Compound, Space group, Functional, Average of the 7 shortest interatomic distances from the Sn site [Å]
monoclinic ZrSnO4, #7, DFT-PBE, 2.246